Compound; Space group; Functional; Density of electronic states g(E) within roughly 0.2 eV on either side of the Fermi level [states/eV per atom]
Pb5C3Ge2; #156; SCAN; 0.206